| crystal | space group | case | functional | result |
|---|---|---|---|---|
| Co3Al3Si | R-3m | - | HISS | density of states within about 0.2 eV of the Fermi energy 0.220 states/eV per atom; DOS spin polarization near E_F 22.47 %; G_VRH 103.1 GPa; Young's modulus (Voigt–Reuss–Hill average) 259.7 GPa; elastic stiffness coefficient c11 336.5 GPa; elastic stiffness coefficient c12 124.9 GPa |
| Ti5Co4Ag | P4/mmm, #123 | constrained to the Ti5Co4Cu lattice | DFT-PBEsol | density of states within about 0.2 eV of the Fermi energy 1.264 states/eV per atom |
| Co5Al4 | I4/mmm, #139 | biaxial ε_∥ = -1.5%, (001) plane | DFT-PBEsol | density of states within about 0.2 eV of the Fermi energy 1.137 states/eV per atom; DOS spin polarization near E_F -43.08 %; largest single-site spin moment (m_max) 0.609 μB; magnetocrystalline anisotropy energy E_MCA (positive favors an easy axis) -0.031 meV/atom; K_u -0.433 MJ/m³; orbital moment of the most magnetic element 0.032 μB |
| Co5GaAs | P4/mmm, #123 | - | AM05+SOC | density of states within about 0.2 eV of the Fermi energy 1.218 states/eV per atom; largest single-site spin moment (m_max) 1.615 μB; maximum on-site orbital magnetic moment (absolute value) 0.068 μB |